DFT results

VMo (space group Pm-3m) / HSE06 (remark: doubtful: it includes the strain energy of another functional's geometry) / formation energy -0.2 eV/atom
As3 B5 N2 (space group R3m, rhombohedral), P = 3 GPa / PBEsol / density of states within about 0.2 eV of the Fermi level 0.060 states/eV per atom
theta-Al2O3, uniaxial strain ∥ [010]: -1.5%, transverse dimensions constant / MS-B86bl / energy relative to the unstrained cell 2.977 meV/atom / uniaxial stress, positive in tension -6.248 GPa
Ca1 Si2 Y1 (space group Amm2, orthorhombic) / HSE06 / density of states within about 0.2 eV of the Fermi level 0.441 states/eV per atom / mean Fermi velocity 4.239 10⁵ m/s
Ag1 Au1 Ge2 Sr1 (space group I-4m2, tetragonal) / r2SCAN / density 8.347 g/cm³ / mean distance to the nearest neighbour 2.736 Å / lattice constant a 4.488 Å / lattice constant c 10.62 Å / mean distance from the Au site to its 4 nearest neighbours 2.652 Å
ordered Si0.5Ge0.125Sn0.375 (space group Cm, monoclinic), [100] axis strained uniaxially by -1% / PBEsol / volume 25 Å³/atom
Ga1 Ge2 Sb1 Se5 (space group P3m1, trigonal) / rVV10 / lowest optical phonon at the zone centre (negative if imaginary) 12.83 cm⁻¹
As1 Bi1 Sr2 Zn1 (space group Cmc2_1, orthorhombic) / PBEsol / shear modulus (Hill average) 24.40 GPa / Young's modulus (Hill average) 59.67 GPa / Poisson's ratio (Hill average) 0.222 / longitudinal speed of sound in a polycrystal 3.430 km/s / transverse speed of sound in a polycrystal 2.049 km/s / elastic Debye temperature 217.4 K
La3Ge (space group Pm-3m), on the lattice of La3Sn / HSE06 (remark: doubtful) / mean Fermi velocity 4.006 10⁵ m/s
As2 Ca1 O8 Sn1 (space group C2/m, monoclinic) / PBEsol / formation energy -1.8 eV/atom
Bi1 Sb2 Sc1 Te6 (space group R3m, rhombohedral) / optB86b-vdW / theoretical band gap 0.5 eV
Ru1 Ta1 W2 (space group C2/m, monoclinic) / r2SCAN / density 17.09 g/cm³ / mean distance to the nearest neighbour 2.702 Å / lattice constant a 5.404 Å / lattice constant b 8.938 Å / lattice constant c 2.773 Å / β of the conventional cell 109.5 °
MgCuO2 (space group Cmme) / LDA / formation energy -1.9 eV/atom
Bi1 Cd2 O6 Sc1 (space group R3, rhombohedral) / LDA / mean electron effective mass 0.25 m_e
Sc2InGa2N5 (space group C2/m) / HSE06 / mean electron effective mass 0.54 m_e
Se1 Te2 (space group R3m, rhombohedral), -1.2% biaxial strain parallel to (0001) / r²SCAN+D3(BJ) / lowest optical phonon at the zone centre (negative if imaginary) 83.59 cm⁻¹ / mean lattice thermal conductivity at 300 K 2.657 W/(m K) / lattice thermal conductivity across the c axis at 300 K 3.501 W/(m K) / lattice thermal conductivity along the c axis at 300 K 0.969 W/(m K) / mean lattice thermal conductivity at 300 K with a single isotope of each element 2.673 W/(m K)
Cu1 Ir1 Sc2 (space group Fm-3m, cubic) / LAK / density of states within about 0.2 eV of the Fermi level 0.545 states/eV per atom / mean Fermi velocity 5.059 10⁵ m/s
Hf1 In2 Mg1 O6 (space group R3, rhombohedral), [11-20] axis strained uniaxially by -1.5% / PBEsol / lowest optical phonon at the zone centre (negative if imaginary) 119.0 cm⁻¹
Au2 In1 Pd1 (space group P4/mmm, tetragonal) / PET-OMat-S (machine-learned potential) / bulk modulus 123 GPa
ordered Sr0.5Ca0.5I2 (space group P2/m, monoclinic) / rVV10 / volume 42 Å³/atom
Al2 S2 Se1 (space group Cc, monoclinic), at the lattice parameters of Ga2S2Se / HSE06 / theoretical smallest direct gap 3.925 eV
B2 C1 Ni2 Y1 (space group I4/mmm, tetragonal), -2.4% biaxial strain parallel to (100) / CHGNet 0.3.0 (machine-learned potential) / volume 11 Å³/atom
K2NiF4-type Ca2SiO4 (space group I4/mmm), +4.5% shear strain between [001] and [100] / WC / theoretical band gap 4.3 eV
Al2 Ga1 Pt9 (space group P-3m1, trigonal) / PET-OMat-S (machine-learned potential) / transverse speed of sound in a polycrystal 2.111 km/s / elastic Debye temperature 285.4 K
Sn2TiO4 (space group P-3m1) / LDA / formation energy -1.9 eV/atom
cubic CaSiO3 perovskite (space group Pm-3m, cubic), +3% biaxial strain parallel to (110) / LDA / lowest optical phonon at the zone centre (negative if imaginary) 163.8 cm⁻¹ / mean electronic relative permittivity 3.846 / long-wavelength refractive index (mean over directions) 1.961; vs experiment: unstrained CaSiO3 (wollastonite, P-1): refractive index 1.61 (average index)
ordered CsAcSe0.5S1.5 (space group Pm, monoclinic), [100] axis strained uniaxially by -0.8% / r²SCAN+D4 / mean electronic relative permittivity 4.206 / long-wavelength refractive index (mean over directions) 2.051
Mg2ScZrAu2Ag2 (space group P-4m2) / r2SCAN / resistivity from phonons at 300 K (in the basal plane) 29.63 μΩ cm / resistivity from phonons at 300 K (along c) 25.73 μΩ cm / electron-phonon coupling constant λ 0.525 / electrons' mean free path at 300 K 4.855 nm
ordered Sn0.125Ge0.25Si0.625 (space group R3m, rhombohedral) / r²SCAN+SOC / volume 22 Å³/atom
As1 Ge3 P2 (space group C2/m, monoclinic) / PBEsol / formation energy 0.0 eV/atom
Be1 S1 Te1 Zn1 (space group Pm, monoclinic) / PBEsol / mean electron effective mass 0.27 m_e
Au2 Fe1 La3 Ni1 (space group Cm, monoclinic) / r2SCAN (remark: not the ground state; doubtful: the cells may be in different spin or electronic states, so their differences needn't come from the stated change) / energy of mixing from La3Ni2Au2 and La3Fe2Au2 in the C2/m structure -51.56 meV/atom